Computed values

- Zn3CoTe4 [P-4m2]: r²SCAN+rVV10 energy of formation -0.39 eV per atom
- cubic ordered FeGa0.25Al0.75 [Im-3m]: GGA-PBEsol energy of formation -0.28 eV per atom